Q: What does PBEsol give for MoNi7 (space group Fm-3m) (-4.5% (001) biaxial strain)?
A: The net magnetic moment μ is 0.14 μB/atom.

Task: estimate the PBEsol result for KU2S6 (space group Immm) (remark: doubtful: the k-mesh, or the interpolation on it, may be too coarse).
Answer: net magnetic moment μ 0.39 μB/atom

Q: What does PBEsol give for TiV2Ta3Ge3 (space group Amm2) (shear strain of +6.75% between the [001] and [100] directions)?
A: The net magnetic moment μ is 0.22 μB/atom.

Q: What does mBEEF give for CrPd9Au2 (space group P4/mmm)?
A: The net magnetic moment μ is 0.31 μB/atom.

Q: What does MS1 give for LiFeI4 (space group P2/m) (ferromagnetic (100) planes stacked antiferromagnetically) (remark: doubtful: a label or description may not fit the structure that was computed)?
A: The net magnetic moment μ is 0.00 μB/atom.

Task: estimate the OFR2 result for CoPt2Cu2 (space group P-3m1) (-2.4% uniaxial strain along [0001]).
Answer: net magnetic moment μ 0.44 μB/atom

Q: What does LDA give for RbCuMnTe2 (space group I-4m2) (-1.2% uniaxial strain along [001])?
A: The net magnetic moment μ is 1.00 μB/atom.

Q: What does PBEsol give for Sc5Co4Ga (space group P4/mmm) (uniaxially strained by +0.8% along [100])?
A: The net magnetic moment μ is 0.04 μB/atom.

Task: estimate the PBEsol result for SmMn2Ga2 (space group I4/mmm) (remark: not the ground state).
Answer: net magnetic moment μ 2.13 μB/atom

Q: What does BEEF-vdW give for CoAl2 (space group Fddd) (on the lattice of CoCd2)?
A: The net magnetic moment μ is 0.16 μB/atom.

Task: estimate the HSE06 result for NaMnPO5 (space group P-1) (shear strain of +3% between the [001] and [010] directions).
Answer: net magnetic moment μ 0.00 μB/atom

Task: estimate the r2SCAN-L result for MnAl2Pb (space group P63/mmc) (remark: doubtful).
Answer: net magnetic moment μ 0.34 μB/atom

Q: What does r2SCAN+rVV10 give for ZnPt4Ni2Pd2 (space group Imm2) (fixed MgPt4Ni2Pd2 cell)?
A: The net magnetic moment μ is 0.32 μB/atom.

Task: estimate the r2SCAN result for RuCo3 (space group P-6m2).
Answer: net magnetic moment μ 1.29 μB/atom

Task: estimate the DD-RSH-CAM result for SrMnF6 (space group P312).
Answer: net magnetic moment μ 0.38 μB/atom

Task: estimate the MGGAC result for Mn2NiSi (space group I4/mmm) (remark: doubtful).
Answer: net magnetic moment μ 0.76 μB/atom

Q: What does PBEsol give for Y2Co6Al3B (space group P-6m2) (remark: doubtful)?
A: The net magnetic moment μ is 0.09 μB/atom.

Task: estimate the MN15-L result for Ir4CoAl5 (space group P4/mmm).
Answer: net magnetic moment μ 0.06 μB/atom

Q: What does MS-B86bl give for CoNi2Al (space group P4/mmm) (fixed CoNi2Ga cell)?
A: The net magnetic moment μ is 0.52 μB/atom.

Task: estimate the PBEsol result for antifluorite potassium hexachlororhenate (space group Fm-3m) (uniaxially strained by +3% along [001]) (remark: not the ground state).
Answer: net magnetic moment μ 0.33 μB/atom

Q: What does PBEsol give for PuIn2 (space group Fd-3m)?
A: The net magnetic moment μ is 1.96 μB/atom.

Q: What does WC give for CoCu (space group C2)?
A: The net magnetic moment μ is 0.81 μB/atom.

Task: estimate the HSE06 result for rock-salt CoO (space group Fm-3m) (+0.8% biaxial strain in the (110) plane) (remark: not the ground state).
Answer: net magnetic moment μ 1.50 μB/atom

When Co0.6Ni0.4 (alloy, Fm-3m) is measured, the saturation moment per atom is 1.33 μB.
Task: estimate the r2SCAN result for Co3Ni2 (space group R-3m).
Answer: net magnetic moment μ 1.39 μB/atom